First-principles data

Formula  Space group  Case  Method  Result  measured
SnSi2CGe2  P3m1  -  PBEsol  single-crystal elastic constant C44 49.73 GPa; Voigt-Reuss-Hill Poisson ratio ν_VRH 0.239; calculated Vickers hardness (empirical relation) 8.600 GPa; polycrystalline longitudinal sound velocity 5.929 km/s; polycrystalline transverse sound velocity 3.473 km/s; elastic-constant Debye temperature TD 426.1 K  -
Al4P2AsSb(11-20)  R3m  6.1 Å thick layer  revTPSS  E_vac − E_VBM 5.19 eV  -
cubic palladium diselenide  -  -  LDA  density of electronic states g(E) within roughly 0.4 eV on either side of the Fermi level 0.570 states/eV per atom  -
hafnium titanate  P21212  -  HSE06  calculated largest spacing between adjacent energy levels near the Fermi level 4.275 eV; calculated gap between the highest occupied and lowest unoccupied levels 4.275 eV  HfTiO4 (orthorhombic, Pbcn): optical gap = 3.42 eV (film, annealed, indirect allowed transition, XPS Hf:Ti 0.38:0.62, optical absorption)